Computed values

Within r2SCAN, orthorhombic ordered LuIn0.5Ga0.5N2 in Amm2 is found to have a formation energy of -0.97 eV/atom.